{"formula": "Ge-I", "case": "Bi–P defect pair (BiGe–PGe), at the measured lattice, charge +1, spin 1/2, about Cs symmetry, nucleus: Bi with 3 Ge at 2.70 Å and 1 P at 2.76 Å, part of the defect, 2.76 Å from the atom with the most spin", "xc": "r2SCAN on HSE06 geometries", "remark": "this charge is never the stable one; the isotropic part lacks core polarization", "isotropic ²⁰⁹Bi hyperfine coupling a [MHz]": 7214, "axial ²⁰⁹Bi hyperfine coupling b (A∥ = a + 2b) [MHz]": 91.8}
{"formula": "α-cristobalite SiO2(101) with a single-silanol surface concentration of 4.9 × 10¹⁴ cm⁻²", "case": "reaction Al-O-H* + Zr(NMe2)4 → Al-O-Zr(NMe2)3* + HNMe2 (next cycle's ligand exchange; following O-H* + AlMe3 → O-AlMe2* + CH4 and then O-AlMe2* + H2O → O-AlMe(OH)* + CH4 and then O-AlMe(OH)* + H2O → O-Al(OH)2* + CH4; the grafted Al is bonded to one O and one OH of the surface), calculated in a cell of 1.63 square nanometers", "xc": "r2SCAN+rVV10", "remark": "the starting surface has a lower form", "highest occupied level of the slab (before the step, relative to vacuum) [eV]": -7.56, "lowest unoccupied level of the slab (before the step, relative to vacuum) [eV]": -1.39}
{"formula": "Ir(EtCp)(cod) adsorbed on Ir(100)", "case": "cod: 1,5-cyclooctadiene", "xc": "rev-vdW-DF2", "shortest bond from adsorbate C to surface Ir [Å]": 2.15, "longest C-C bond length within the adsorbate [Å]": 1.54, "longest Ir-C bond length within the adsorbate [Å]": 2.50}
{"formula": "hydroxylated α-Al2O3(0001) (15.3 bridging OH/nm²)", "case": "surface O atom (bonded to H, and to Mo of the adsorbate; donating an H bond to O; 0.9 Å above the adsorbate-free surface's top heavy atom) beside reacted MoCl5 (turned into Cl5HMoO (with OH from the slab, with no bond to the surface)), surface coverage 0.73 nm⁻²", "xc": "r2SCAN ΔSCF on r2SCAN+rVV10 geometries", "remark": "its lab check passed, but had no case like this; other products may be lower", "core-level O 1s binding energy (from the vacuum level of the adsorbate-free surface, calibrated to one measured line) [eV]": 535.48, "core-level O 1s binding-energy shift (relative to the substrate's own line) [eV]": 1.24, "initial-state part of the O 1s shift (relative to the substrate's own line) [eV]": 2.19, "final-state (screening) part of the O 1s shift (relative to the substrate's own line) [eV]": -0.95}
{"formula": "amorphous 1:1:2 indium-gallium-zinc oxide", "case": "Zn atom (bonded to 4 O at 1.90 to 2.07 Å), defect-free quenched configuration #8", "xc": "r2SCAN with semicore states", "remark": "such values missed their lab check; a learned potential made the glass", "quadrupole coupling C_Q of ⁶⁷Zn [MHz]": 25.2}
{"formula": "amorphous In-Ga mixed oxide with a molar In-to-Ga ratio of 1:2", "case": "O atom (bonded to 2 In and 1 Ga at 1.85 to 2.20 Å), defect-free quenched configuration #7", "xc": "LAK on r2SCAN geometries", "remark": "such values missed their lab check; a learned potential made the glass", "quadrupole coupling C_Q of ¹⁷O [MHz]": 4.34}
{"formula": "hexagonal La2O3", "sg": "P-3m1", "case": "Ga on La's site", "xc": "r2SCAN with HSE06 band edges", "zero phonon line (hole capture at charge -2) [eV]": 3.58, "relaxation energy (hole capture at charge -2) [eV]": 1.62, "mean phonon energy (hole capture at charge -2) [meV]": 38, "lower bound on the Huang Rhys factor (hole capture at charge -2)": 42.5, "classical barrier to nonradiative capture (hole capture at charge -2) [eV]": 0.59, "emission width at 300 K (hole capture at charge -2) [eV]": 0.74}
{"formula": "SiO2 on Si0.5Ge0.5(001) strained to Si", "case": "O atom (bonded to 2 Si at 1.61 to 1.67 Å with an angle of 131°; 3.1 Å from the defect's centre; 1.5 Å into the amorphous SiO2 from the interface) at a Si dangling bond (backed by two Si and one Ge, a centre of the Pb family) (charge -1; 0.7 Å into the Si0.5Ge0.5 from the interface) in a stack", "xc": "PBEsol ΔSCF on HSE06 geometries", "remark": "atoms' shifts narrowly missed their lab check; one small model of the interface; the alloy is an ordered stand-in", "core-level O 1s binding-energy shift (relative to the same atom without the defect) [eV]": -0.56, "initial-state part of the O 1s shift (relative to the same atom without the defect) [eV]": -0.51, "final-state (screening) part of the O 1s shift (relative to the same atom without the defect) [eV]": -0.05}
{"formula": "alpha-GaN", "case": "Ge–Li defect pair (GeGa–LiGa), net magnetization 1 μB (q = 0), 0 μB (q = -1)", "xc": "DD-r2SCAN", "remark": "the carrier changes its orbital on the way; from an extrapolated curve; such barriers missed their lab check, and real ones can be far lower", "classical capture barrier from the configuration-coordinate curves (hole capture at charge -1) [eV]": 0.07}
{"formula": "reaction TiCpCl3* + H* → TiCl3* + CpH* on Si/Ti-terminated Ti5Si3(0001)", "xc": "r2SCAN+rVV10//rev-vdW-DF2", "remark": "this method puts whole depositions too far uphill; run without spin, with rev-vdW-DF2's change with spin added; the program warned about an electronic state", "reaction energy (each species adsorbed separately) [eV]": -0.42}
{"formula": "bare NiAl(110)", "case": "ordered monolayer of the alkyne C6H10 (R-C≡CH → RCC* + ½ H2, R = butyl)", "xc": "optB88-vdW on rev-vdW-DF2 geometries", "remark": "not checked against measurements; a small difference, which magnifies errors", "reaction energy per added molecule (on going from 3.46 to 4.33 per nm², negative if favourable) [eV]": -2.0}
{"formula": "wurtzite GaN doped with Ca on 18.8% of cation sites and charge-compensated by vacancies on 6.25% of the N sites", "case": "cell and ions relaxed to zero stress, one Ga39Ca9N45 SQS cell, single ferroelectric domain", "xc": "GGA-PBEsol", "remark": "not checked against measurements; the gap is narrow, which makes responses unsure", "elastic constant C11 [GPa]": 221, "elastic constant C12 [GPa]": 99, "elastic constant C13 [GPa]": 80, "elastic constant C33 [GPa]": 225, "elastic constant C44 [GPa]": 60}
{"formula": "H-saturated diamond(111) surface with each top C bearing one H", "case": "etch step (*C)2CH2 + H(g) → (*C)CH3 + *C• (H• breaking the C-C back bond; once the site has reacted with 1 H2), simulation cell with a 0.88 nm² cross-section parallel to the surface", "xc": "ωB97M-V//r2SCAN+rVV10 with a CCSD(T) cluster correction", "remark": "this method missed its lab check on barriers; semilocal DFT tends to lower or remove radicals' barriers", "activation barrier (from the adsorbed state) [eV]": 1.11, "transition-state energy (relative to the separated reactants) [eV]": 1.17, "overall barrier (largest rise from any state to a later one) [eV]": 1.17}
{"formula": "diamond cubic Si", "sg": "Fd-3m, No. 227", "case": "Cl interstitial defect (Cl_i), charge 0, spin 1/2, about C2 symmetry, nucleus: Si with 4 Si at 2.30 to 2.38 Å, 2.37 Å from the atom with the most spin, mean of 2 alike", "xc": "r2SCAN on HSE06 geometries", "remark": "the cell is far too small for this state; sensitive to the k-mesh; the isotropic part lacks core polarization", "isotropic ²⁹Si hyperfine coupling a [MHz]": -19.6, "axial ²⁹Si hyperfine coupling b (A∥ = a + 2b) [MHz]": -1.00}
{"formula": "beta-Ga2O3", "sg": "C2/m, No. 12", "case": "Nb replacing Ga (NbGa), charge +1, spin 1/2, on the Ga site with 6 O at a mean 2.00 Å, about Cs symmetry, nucleus: Ga with 6 O at 1.92 to 2.08 Å, 3.12 Å from the atom with the most spin, mean of 2 alike", "xc": "r2SCAN on HSE06 geometries", "remark": "the isotropic part lacks core polarization; in a test radical the isotropic part was over 25% off the all-electron value", "isotropic ⁶⁹Ga hyperfine coupling a [MHz]": 267, "axial ⁶⁹Ga hyperfine coupling b (A∥ = a + 2b) [MHz]": 2.37}
{"formula": "one helium atom introduced into the amorphous Ti37Al27C36 structure", "case": "in one cell, at the highest saddle of the easiest endless path, with nearby atoms Al 2.14, Al 2.15, Al 2.20, C 2.24, C 2.35, Ti 2.51, Ti 2.53, Ti 2.95, Ti 3.17, Ti 3.20 Å away, without zero-point energy", "xc": "PBEsol on rescaled r2SCAN geometries", "remark": "not checked against measurements; a cell of the glass isn't fully settled; the settled glass's own saddles weren't calculated, which makes the barrier unsure; for H in metallic glasses such barriers are mostly above the measured ones; a learned potential made the glass", "activation energy of permeation (per atom, from He gas) [eV]": 2.56}